DFT results

Formula & Case & Method & Result \\
\hline
first intermediate in the aqueous cleavage of the Si-Si bond of Si(SiH3)2(OH)-SiH3 (a cluster model of silicon) by F⁻ & no further explicit waters, etchant at 1 mol/L, associative path; at this point: adduct & ωB97M-V/SMD//B3LYP-D4 & Si-Si Wiberg bond order (bond to the leaving group) 0.91; partial charge on the central Si from IAO population analysis 0.83 e; IAO-derived partial atomic charge on the Si being displaced 0.29 e; Wiberg bond index (WBI) for the new Si-F bond 0.38 \\
transition state in the aqueous oxidation of the Si-Si bond of SiH(SiH3)2-SiH3 (a cluster model of silicon) by H2O2 with HCl & 3 further explicit waters, etchant at 1 mol/L, its parts already together, one-step oxidation; at this point: 2 Si-O bonds form, Si-Si breaks, O-O breaks and H transfer & ωB97M-V/SMD//B3LYP-D4 & Si-Si Wiberg bond order (bond to the leaving group) 0.76; partial charge on the central Si from IAO population analysis 0.04 e; IAO-derived partial atomic charge on the Si being displaced 0.55 e; Wiberg bond index of the forming Si–O bond 0.16 \\
the second transition state in the aqueous cleavage of the Si-Si bond of SiH2(OH)-SiF3 (a cluster model of silicon) by F⁻ & 3 further explicit waters, etchant at 1 mol/L, associative path; at this point: Si-Si breaks & ωB97M-V/SMD//B3LYP-D4 & Si-Si Wiberg bond order (bond to the leaving group) 0.35; partial charge on the central Si from IAO population analysis 1.29 e; IAO-derived partial atomic charge on the Si being displaced 1.13 e \\
second transition state in the aqueous cleavage of the Si-Si bond of SiH2(OH)-SiH2SiH3 (a cluster model of silicon) by F⁻ & 3 further explicit waters, etchant at 1 mol/L, associative path; at this point: Si-Si breaks & ωB97M-V/SMD//B3LYP-D4 & Si-Si Wiberg bond order (bond to the leaving group) 0.34; partial charge on the central Si from IAO population analysis 1.31 e; IAO-derived partial atomic charge on the Si being displaced -0.29 e \\
the first intermediate in the aqueous cleavage of the Si-Si bond of Si(SiH3)(CH3)(OH)-SiH3 (a cluster model of silicon with carbon) by HF2⁻ & 3 further explicit waters, etchant at 1 mol/L, associative path; at this point: adduct & ωB97M-V/SMD//B3LYP-D4 & Si-Si Wiberg bond order (bond to the leaving group) 0.94; partial charge on the central Si from IAO population analysis 0.95 e; IAO-derived partial atomic charge on the Si being displaced 0.33 e; Wiberg bond index (WBI) for the new Si-F bond 0.39 \\
the first intermediate in the aqueous cleavage of the Si-Si bond of Si(OH)F2-SiH3 (a cluster model of silicon) by HF2⁻ & 3 further explicit waters, etchant at 1 mol/L, associative path; at this point: adduct & ωB97M-V/SMD//B3LYP-D4 & Si-Si Wiberg bond order (bond to the leaving group) 0.88; partial charge on the central Si from IAO population analysis 1.65 e; IAO-derived partial atomic charge on the Si being displaced 0.26 e \\
second transition state in the aqueous cleavage of the Si-Si bond of Si(OH)3-SiH3 (a cluster model of silicon) by two HF & 3 further explicit waters, etchant at 1 mol/L, its parts already together, associative path; at this point: Si-Si breaks and H transfer & ωB97M-V/SMD//B3LYP-D4 & Si-Si Wiberg bond order (bond to the leaving group) 0.09; partial charge on the central Si from IAO population analysis 1.99 e; IAO-derived partial atomic charge on the Si being displaced -0.31 e \\
the intermediate in the aqueous cleavage of the Si-Si bond of SiH(SiH3)2-SiH3 (a cluster model of silicon) by HF2⁻ & 3 further explicit waters, etchant at 1 mol/L, associative path; at this point: adduct & ωB97M-V/SMD//B3LYP-D4 & Si-Si Wiberg bond order (bond to the leaving group) 0.81; partial charge on the central Si from IAO population analysis 0.33 e; IAO-derived partial atomic charge on the Si being displaced 0.19 e; Wiberg bond index (WBI) for the new Si-F bond 0.24 \\